PET-OMat-S (machine-learned potential) predicts that Ni2CuSn (Pmmn, #59) has a shear modulus (Hill average) of 46.34 GPa, a Young's modulus (Hill average) of 126.0 GPa, a Poisson's ratio (Hill average) of 0.360, a longitudinal speed of sound in a polycrystal of 4.755 km/s, a transverse speed of sound in a polycrystal of 2.224 km/s and an elastic Debye temperature of 314.8 K.
MACE-MPA-0 (machine-learned potential) predicts that BeCdSnGeP4 (I-4) has a shear modulus (Hill average) of 28.85 GPa, a Young's modulus (Hill average) of 75.17 GPa, an elastic constant C11 of 84.31 GPa, an elastic constant C12 of 47.33 GPa, an elastic constant C13 of 51.77 GPa and an elastic constant C33 of 105.9 GPa.
SevenNet-0 (machine-learned potential) gives Ca2ZrO2Se2 (I4/mmm, #139) a shear modulus (Hill average) of 43.35 GPa, a Young's modulus (Hill average) of 110.6 GPa, an elastic constant C11 of 205.1 GPa, an elastic constant C12 of 68.58 GPa, an elastic constant C13 of 35.24 GPa and an elastic constant C33 of 103.5 GPa.
SevenNet-l3i5 (machine-learned potential) gives Ca2Fe2Cu (Immm, #71) (remark: not the ground state; doubtful: it relaxed to a cell whose proportions differ from the given one's by over 8%) a shear modulus (Hill average) of 29.91 GPa, a Young's modulus (Hill average) of 73.01 GPa, a Poisson's ratio (Hill average) of 0.221, a longitudinal speed of sound in a polycrystal of 4.500 km/s, a transverse speed of sound in a polycrystal of 2.694 km/s and an elastic Debye temperature of 323.8 K.
MACE-MPA-0 (machine-learned potential) gives Ta2Mn4FeIr (Pm, #6) (remark: not the ground state) a shear modulus (Hill average) of 77.99 GPa, a Young's modulus (Hill average) of 200.1 GPa, a Poisson's ratio (Hill average) of 0.283, a longitudinal speed of sound in a polycrystal of 4.527 km/s, a transverse speed of sound in a polycrystal of 2.492 km/s and an elastic Debye temperature of 345.5 K.
PBEsol gives AgLiWO4 (I-4) (on the lattice of NaLiWO4) a shear modulus (Hill average) of 10.59 GPa, a Young's modulus (Hill average) of 28.83 GPa, an elastic constant C11 of 47.47 GPa, an elastic constant C12 of 21.64 GPa and an elastic constant C13 of 32.36 GPa.
PBEsol predicts that SrAuSeF (P4/nmm, #129) has a shear modulus (Hill average) of 27.26 GPa, a Young's modulus (Hill average) of 72.02 GPa, an elastic constant C11 of 117.3 GPa, an elastic constant C12 of 45.00 GPa and an elastic constant C13 of 54.20 GPa.
r²SCAN+rVV10 predicts that Ba2SBr2 (R-3m) (on the lattice of Pb2SBr2) has a shear modulus (Hill average) of 14.12 GPa, a Young's modulus (Hill average) of 38.95 GPa, an elastic constant C11 of 73.75 GPa, an elastic constant C12 of 37.21 GPa and an elastic constant C13 of 48.17 GPa.
MACE-MPA-0 (machine-learned potential) predicts that Fe4InGaN2 (P-6m2, #187) has a shear modulus (Hill average) of 56.90 GPa, a Young's modulus (Hill average) of 144.6 GPa, an elastic constant C11 of 182.7 GPa, an elastic constant C12 of 88.39 GPa, an elastic constant C13 of 56.31 GPa and an elastic constant C33 of 179.7 GPa.
PET-OMat-S (machine-learned potential) gives In4BNAs4 (R3m, #160) a shear modulus (Hill average) of 25.81 GPa, a Young's modulus (Hill average) of 67.91 GPa, an elastic constant C11 of 87.16 GPa, an elastic constant C12 of 42.65 GPa, an elastic constant C13 of 41.04 GPa and an elastic constant C33 of 138.0 GPa.
EAM (force field) predicts that TiCo5 (F-43m, #216) has a shear modulus (Hill average) of 64.32 GPa, a Young's modulus (Hill average) of 170.8 GPa, an elastic constant C11 of 230.4 GPa, an elastic constant C12 of 133.4 GPa, an elastic constant C44 of 77.68 GPa and a Poisson's ratio (Hill average) of 0.328.
PET-OMat-S (machine-learned potential) gives Zr4GaSiC2 (P-6m2, #187) a shear modulus (Hill average) of 77.00 GPa, a Young's modulus (Hill average) of 191.8 GPa, an elastic constant C11 of 229.8 GPa, an elastic constant C12 of 83.70 GPa, an elastic constant C13 of 79.21 GPa and an elastic constant C33 of 192.9 GPa.
PBEsol gives ZnSiSbAs (I2_12_12_1, #24) a shear modulus (Hill average) of 36.30 GPa, a Young's modulus (Hill average) of 91.67 GPa, a Poisson's ratio (Hill average) of 0.263, a longitudinal speed of sound in a polycrystal of 4.758 km/s and a transverse speed of sound in a polycrystal of 2.700 km/s.
PET-OMAD-S (machine-learned potential) predicts that Ga2AlAs2Sb (P3m1, #156) has a shear modulus (Hill average) of 31.04 GPa, a Young's modulus (Hill average) of 78.97 GPa, an elastic constant C11 of 99.40 GPa, an elastic constant C12 of 39.93 GPa, an elastic constant C13 of 29.80 GPa and an elastic constant C33 of 122.1 GPa.
SevenNet-0 (machine-learned potential) gives Y3PdNiCuIn3 (P-6, #174) a shear modulus (Hill average) of 14.27 GPa, a Young's modulus (Hill average) of 40.44 GPa, an elastic constant C11 of 106.7 GPa, an elastic constant C12 of 75.97 GPa, an elastic constant C13 of 74.43 GPa and an elastic constant C33 of 82.70 GPa.
PET-OMat-S (machine-learned potential) predicts that RuPtAl2 (P4/mmm, #123) has a shear modulus (Hill average) of 105.2 GPa, a Young's modulus (Hill average) of 267.1 GPa, an elastic constant C11 of 326.8 GPa, an elastic constant C12 of 122.9 GPa, an elastic constant C13 of 134.6 GPa and an elastic constant C33 of 302.8 GPa.
PET-OMat-S (machine-learned potential) gives BaSr2Hg4 (Immm) a shear modulus (Hill average) of 8.25 GPa, a Young's modulus (Hill average) of 22.23 GPa, a Poisson's ratio (Hill average) of 0.347, a longitudinal speed of sound in a polycrystal of 2.146 km/s, a transverse speed of sound in a polycrystal of 1.040 km/s and an elastic Debye temperature of 106.7 K.
PET-MAD-S 1.6 (machine-learned potential) predicts that Hg8S3Se4Te (P4/mmm, #123) has a shear modulus (Hill average) of 17.71 GPa, a Young's modulus (Hill average) of 48.14 GPa, an elastic constant C11 of 82.96 GPa, an elastic constant C12 of 41.52 GPa, an elastic constant C13 of 46.65 GPa and an elastic constant C33 of 78.58 GPa.
PET-OMAD-S (machine-learned potential) gives AuCu3 (Pmm2, #25) a shear modulus (Hill average) of 45.77 GPa, a Young's modulus (Hill average) of 125.0 GPa, a Poisson's ratio (Hill average) of 0.366, a longitudinal speed of sound in a polycrystal of 4.168 km/s, a transverse speed of sound in a polycrystal of 1.918 km/s and an elastic Debye temperature of 274.1 K. Experiment gives AuCu3 (Pm-3m) a Debye temperature of 285 K (calorimetric, low-temperature limit). Experiment gives AuCu3 (fcc, Fm-3m) a Young's modulus of 114.74 GPa (polycrystal).
LDA predicts that Sr2SBr2 (R-3m, #166) has a shear modulus (Hill average) of 17.04 GPa, a Young's modulus (Hill average) of 43.99 GPa, an elastic constant C11 of 64.53 GPa, an elastic constant C12 of 21.87 GPa and an elastic constant C13 of 25.44 GPa.
PET-OMat-S (machine-learned potential) gives Ba2ZnSeO6 (Fm-3m, #225) a shear modulus (Hill average) of 44.16 GPa, a Young's modulus (Hill average) of 117.9 GPa, an elastic constant C11 of 139.2 GPa, an elastic constant C12 of 109.0 GPa, an elastic constant C44 of 87.26 GPa and a Poisson's ratio (Hill average) of 0.335.
MACE-MPA-0 (machine-learned potential) predicts that ZrAg5 (P4/mmm, #123) has a shear modulus (Hill average) of 24.53 GPa, a Young's modulus (Hill average) of 67.19 GPa, an elastic constant C11 of 110.1 GPa, an elastic constant C12 of 62.25 GPa, an elastic constant C13 of 81.19 GPa and an elastic constant C33 of 104.4 GPa.
PET-OMat-S (machine-learned potential) predicts that TiNb2CrN4 (R3m, #160) has a shear modulus (Hill average) of 116.7 GPa, a Young's modulus (Hill average) of 307.4 GPa, an elastic constant C11 of 440.6 GPa, an elastic constant C12 of 219.6 GPa, an elastic constant C13 of 213.7 GPa and an elastic constant C33 of 361.7 GPa.
r2SCAN gives CsHgTlCl6 (P312, #149) a shear modulus (Hill average) of 4.00 GPa, a Young's modulus (Hill average) of 11.04 GPa, an elastic constant C11 of 26.71 GPa, an elastic constant C12 of 17.16 GPa and an elastic constant C13 of 11.36 GPa.